Calculations on the electron-impact fragmentation of SiHCl3 gas into the cation SiCl3⁺ and the atomic anion H⁻ with PBE0-D3(BJ)//ωB97X-D3(BJ) (remark: not checked against measurements) yield a thermochemical threshold energy at 0 K of 11.05 eV.
With RPBE, we obtain for ScSi (space group Cmcm, No. 63) (remark: not checked against measurements) a Schottky defect formation energy per formula unit (defects far apart) of 3.88 eV, an antisite pair formation energy (defects far apart) of 6.56 eV, a Sc Frenkel pair formation energy (defects far apart) of 7.52 eV and a Si Frenkel pair formation energy (defects far apart) of 4.98 eV.
With PBE0-D3(BJ)//ωB97X-D3(BJ), we obtain for the gas-phase dissociative electron attachment e⁻ + MoPhF5 → MoPhF4 + F⁻ (remark: not checked against measurements) a thermochemical threshold energy at 0 K of -0.30 eV.
Calculations on antipolar o-HfO2 (Pbca) with 6.25% Sr cation substitution compensated by 3.12% vacancies on the O sublattice (stress-free, one quasi-random Hf30Sr2O62 cell) with r2SCAN+rVV10 (remark: not checked against measurements) yield a shortest edge of the pseudocubic cell of 5.027 Å, a middle edge of the pseudocubic cell of 5.124 Å and a longest edge of the pseudocubic cell of 5.207 Å.
With ωB97M-V//ωB97X-D3(BJ), we obtain for the gas-phase ion-pair formation e⁻ + CoOCl → CoO⁺ + Cl⁻ + e⁻ (remark: not checked against measurements) a thermochemical threshold energy at 0 K of 9.06 eV.
With rev-vdW-DF2//r2SCAN+rVV10, we obtain for the etch step (*C)SiH3 + H(g) → *C• + SiH4(g) (H• breaking the last Si-C back bond, from the Si side; once the site has reacted with 2 H2) on 4H-SiC(0001), with one H on each top Si atom (0.98 nm² cell) (remark: not checked against measurements; on the hexagonally stacked one of this polytype's two terraces) an adsorption energy before reaction (negative if bound) of -0.08 eV.
With DD-PBE0 on HSE06 geometries, we obtain for the carbon-carbon pair (CSi–CSi) in β-Si3N4 (space group P6_3/m, No. 176) (charge +1, spin 1/2, about Cs symmetry, nucleus: N with 1 C at 1.53 Å and 2 Si at 1.76 to 1.77 Å, 2.41 Å from the atom with the most spin, mean of 2 alike) an isotropic ¹⁴N hyperfine coupling a of 10.4 MHz, an axial ¹⁴N hyperfine coupling b (A∥ = a + 2b) of 2.26 MHz and a net spin on the atom (in its Voronoi cell) of 0.036 electrons.
With rev-vdW-DF2, we obtain for Ru(cyclo[C(CH(CH3)2)CHCHC(CH2)CHCH]) adsorbed on Ru(0001) a net Bader charge on the adsorbate of -0.47 e, a work function change on adsorption (one adsorbate per 1.59 nm²) of -1.05 eV and a highest harmonic wavenumber of the adsorbate of 3039 cm-1.
With PBEsol on HSE06 geometries, we obtain for Mg on Hf's site next to interstitial H in monoclinic HfO2 (space group P21/c) (charge 0, spin 1/2, about C1 symmetry, nucleus: H with 1 O at 0.99 Å, 1 Mg at 2.09 Å and 1 Hf at 2.48 Å, part of the defect, 2.93 Å from the atom with the most spin) (remark: this charge is never the stable one) an isotropic ¹H hyperfine coupling a of -0.61 MHz, an axial ¹H hyperfine coupling b (A∥ = a + 2b) of 1.89 MHz and a net spin on the atom (in its Voronoi cell) of 0.000 electrons.
Calculations on the hydrogen-aluminum pair (H_i–Al_Zr) in ordered Hf0.5Zr0.5O2 (space group Pc, No. 7) (polar orthorhombic phase, Hf and Zr in alternate (001) planes, charge -2) with DFT (r2SCAN) (remark: such values missed their lab check, which had only other elements; the frozen core may make Hf's shifts 10 to 20% too large) yield an initial-state Hf 4f binding-energy shift from the perfect crystal (one atom 2.6 Å from the defect's centre) of -0.36 eV.
With DFT (PBEsol), we obtain for the Ge_Cu substitutional defect at the Σ5(210)[001] STGB in fcc Cu (one Ge atom per 0.14 nm² of boundary, pulled along its normal at 0 K with the lateral lattice held, 30-site bicrystal 3.6 Å across at its narrowest with boundaries 12 Å apart) (remark: not checked against measurements; a rearranged structure's, as its atoms slid first; usually a few % past an instability) an ideal tensile strength (the highest normal stress) of 16.8 GPa.
With rev-vdW-DF2, we obtain for CN adsorbed on Al/Ni-terminated NiAl(110) (0.94 nm² cell) (remark: not checked against measurements) a mean formation energy per adsorbate (1.1 per nm², against CH4(g), NH3(g) and H2(g)) of 2.27 eV, a mean formation energy per adsorbate (3.2 per nm², against CH4(g), NH3(g) and H2(g)) of 2.35 eV, a mean formation energy per adsorbate (4.3 per nm², against CH4(g), NH3(g) and H2(g)) of 2.34 eV, a mean formation energy per adsorbate (6.4 per nm², against CH4(g), NH3(g) and H2(g)) of 2.38 eV, a mean formation energy per adsorbate (8.5 per nm², against CH4(g), NH3(g) and H2(g)) of 2.56 eV and a mean formation energy per adsorbate (9.6 per nm², against CH4(g), NH3(g) and H2(g)) of 2.68 eV.
With HSE06-D3(BJ) on r2SCAN+rVV10 geometries, we obtain for free-standing monolayer h-BN with one H-functionalized pore (six-atom ring vacancy, one H at each of the 6 rim sites) and a single CH4 molecule on the sheet (remark: r2SCAN+rVV10 missed its lab check on the few such cases measured) an adsorption energy (in its physisorption well on the way out, negative if bound) of -0.130 eV and an adsorption energy (in its physisorption well on the way in, negative if bound) of -0.125 eV.
Calculations on the reaction [C5H7O2]* + Hf(NMe2)4 → NMe2* + [C5H7O2]Hf(NMe2)3* (Hf(NMe2)4 = tetrakis(dimethylamido)hafnium) at a full inhibitor layer of acetylacetone (enol) (bound by Hacac → C5H7O2* + ½ H2; 3.3 per nm²) on bare Mo(110) (1.54 nm² cell) with r2SCAN+rVV10 (remark: not checked against measurements) yield a reaction energy (from the separated reactants to the adsorbed products) of 1.24 eV.
With PBEsol ΔSCF on r2SCAN+rVV10 geometries, we obtain for an O atom (bonded to H and C, and to Ir of the surface) of intact adsorbed iPrOH on bare Ir(111) (coverage 0.98 per nm²) a core-level O 1s binding energy (from the Fermi level, calibrated to one measured line) of 532.55 eV.
With r2SCAN-D4//ωB97X-D3(BJ), we obtain for the gas-phase ion-pair formation e⁻ + Ta(NEt)I3 → Ta(NEt)I2⁺ + I⁻ + e⁻ (remark: not checked against measurements) a thermochemical threshold energy at 0 K of 7.89 eV.
With harmonic transition-state theory on r2SCAN+rVV10//rev-vdW-DF2, we obtain for the reaction SiClI3* → SiI3* + Cl* on Si-terminated ZrSi2(021) (axes c < a < b) (remark: the same calculation in rev-vdW-DF2 missed its lab check on barriers; the path may rise further; only an estimate, as no saddle converged) a log10 of the forward rate constant in s⁻¹ (200 °C) of 12.9, a log10 of the forward rate constant in s⁻¹ (300 °C) of 12.7, a log10 of the forward rate constant in s⁻¹ (400 °C) of 12.6, a log10 of the backward rate constant in s⁻¹ (300 °C, per site at unit coverages) of -3.0 and a log10 of the reaction probability per collision from the gas (300 °C) of 0.0.
Calculations on the gas-phase dissociation SiHBrI2 → SiHI2 + Br with ωB97M-V//ωB97X-D3(BJ) (remark: not checked against measurements) yield a bond dissociation energy at 0 K of 3.73 eV.
Calculations on a silicon substitutional on phosphorus (SiP) in zinc-blende GaP (space group F-43m, No. 216) (charge -1, no free-carrier scattering, 1e20 defects/cm³) with HSE06 (partly with r2SCAN force constants) + T-matrix and Boltzmann transport (remark: the same calculation in r2SCAN missed its lab check on dopants that give free carriers; the defect's scattering is probably a little low) yield a mean phonon-defect scattering rate (0.5 THz) of 0.00079 ns⁻¹, a mean phonon-defect scattering rate (1 THz) of 0.014 ns⁻¹, a mean phonon-defect scattering rate (1.5 THz) of 0.096 ns⁻¹, a mean phonon-defect scattering rate (2 THz) of 0.56 ns⁻¹ and a mean phonon-defect scattering rate (3 THz) of 16 ns⁻¹.
With ωB97X-D3(BJ), we obtain for gaseous InF⁻ (doublet, anion of: indium monofluoride) a Hirshfeld charge on the In atom of -0.50 e, a Hirshfeld charge on the F atom of -0.50 e, a Hirshfeld spin population on the In atom of 0.97 and a Hirshfeld spin population on the F atom of 0.03.
Calculations on the gas-phase dissociative ionization e⁻ + SiMe3(nPr) → SiMe2(nPr)⁺ + CH3 + 2 e⁻ with PBE0-D3(BJ)//ωB97X-D3(BJ) (remark: not checked against measurements) yield a thermochemical threshold energy at 0 K of 9.82 eV.
With DD-r2SCAN + one-dimensional multiphonon theory with HSE06 coupling, we obtain for a substitutional gold atom (AuGe) in diamond-cubic Ge (net spin 1 μB at charge 0 and 0 μB at charge -1) (remark: the spin is unsure; from an extrapolated curve; other routes probably dominate; such values missed their lab check badly, and real capture can be far faster) a direct multiphonon capture cross-section at 300 K (electron capture at charge 0) of 1.8e-21 cm² and a direct multiphonon capture cross-section at 300 K (hole capture at charge -1) of 5.4e-18 cm².
Calculations on gaseous SF (name: sulfur monofluoride) with CCSD(T)//ωB97X-D3(BJ) yield an adiabatic ionization energy of 10.12 eV and an adiabatic electron affinity of 2.23 eV.
With rev-vdW-DF2, we obtain for the band of the O-H stretch of OH bonded to Si (the higher in wavenumber of 2 such; one mode per cell) at the reacting site after the step O-Hf(C5H5)(NMe2)2* → O-HfH(C5H5)(NMe2)* + MeN=CH2 (earlier: HfCp(NMe2)3 binds at O-H and loses NMe2 as HNMe2) on α-cristobalite SiO2(101) surface with 4.9 single silanol groups per nm² (1.6 nm² cell) (remark: the product may have lower forms) a mean length of the stretching bonds of 0.985 Å.
Calculations on the reaction CH3NH* → CH3* + NH* on Si-terminated MnP-type RhSi(011) (axes b < a < c) with optB88-vdW//rev-vdW-DF2 (remark: the same calculation in rev-vdW-DF2 missed its lab check) yield an activation barrier from the adsorbed reactant of 2.73 eV.
With r2SCAN-D4/SMD//B3LYP-D4, we obtain for the aqueous cleavage of the Si-O bond of Si(OH)F2-OSiH3 (a cluster model of SiO2) by NH2OH (by its O) (3 further explicit waters, etchant at 1 mol/L, an alternative to the lowest path found, associative path) (remark: this method missed its lab check) a Gibbs energy barrier at 25 °C (largest rise from the reactants or any minimum reached first) of 73.7 kJ/mol.
With r2SCAN+rVV10//rev-vdW-DF2, we obtain for the reaction AlH(iPr-amd)* → AlH* + iPr-amd* on Al-terminated θ-CuAl2(001) (iPr-amd: N,N'-diisopropylacetamidinate) (remark: the same calculation in rev-vdW-DF2 missed its lab check; the saddle has no imaginary mode on a rigid slab) an activation barrier from the adsorbed reactant of 1.04 eV.
Calculations on the reaction Si-F + NH3 → Si-NH2 + HF of one molecule with one Si-F bond in fluorosilicate glass (SiOF) with 7% F (modelled as Si36F8O68) (at one 1.58 Å bond picked as typical, with the attacked Si bonded to F at 1.58, O at 1.61, O at 1.61 and O at 1.61 Å, and the leaving F to 1 Si) with PBE0-D3(BJ) on r2SCAN+rVV10 geometries (remark: not checked against measurements; the glass is a bond-switching model) yield an energy of the molecule beside the bond before it reacts (relative to the free gas and the empty glass) of -0.51 eV.
With ωB97M-V//ωB97X-D3(BJ), we obtain for the gas-phase dissociative ionization e⁻ + GaH2(OtBu) → GaH2⁺ + OtBu + 2 e⁻ (remark: not checked against measurements) a thermochemical threshold energy at 0 K of 10.99 eV.
With PBE0-D3(BJ)//ωB97X-D3(BJ), we obtain for the gas-phase dissociative ionization e⁻ + C6F12O → CF3CFC(O)CF(CF3)2⁺ (rearranged) + F + 2 e⁻ (parent molecule: perfluoro(2-methyl-3-pentanone)) a thermochemical threshold energy at 0 K of 13.78 eV.
Calculations on the reaction O-H* + Ru(tmm)(CO)3 → O-Ru(CO)3(tmm·H)* (Ru(tmm)(CO)3 = tricarbonyl(trimethylenemethane)ruthenium) at a full inhibitor layer of bis(dimethylamino)dimethylsilane (bound by SiMe2(NMe2)2 + H* → SiC4H12N* + C2H7N; 2.3 per nm²) on hydroxylated monoclinic ZrO2(-111), with 4.5 bridging OH per nm² (1.33 nm² cell, gas at 10 Pa) with transition-state theory on rev-vdW-DF2//r2SCAN+rVV10 (remark: not checked against measurements; from a constrained structure, not a true saddle; other bonds change too; the final products' energy is unknown; the reference layer relaxed to a lower form; with estimated vibrations) yield a log10 of the net rate per site in s⁻¹, ignoring competing reactions (150 °C) of -52.1, a log10 of the net rate per site in s⁻¹, ignoring competing reactions (250 °C) of -42.2 and a log10 of the net rate per site in s⁻¹, ignoring competing reactions (350 °C) of -35.5.
With DFT (r2SCAN), we obtain for a Ga atom (bonded to 4 O; 3.94 Å from the defect) at an O vacancy holding one H (charge +1; as H on metal; the missing O was bonded to 1 Ga and 3 Zn; nearest metals Ga at 1.9 Å, Zn at 2.1 Å, Zn at 2.7 Å, Zn at 3.3 Å and Zn at 3.4 Å) in low-density amorphous InGaZnO4 (5.53 g/cm³) (remark: such values missed their lab check; a learned potential made the glass) a quadrupole coupling C_Q of ⁷¹Ga of 17.5 MHz and a field-gradient asymmetry η of 0.61.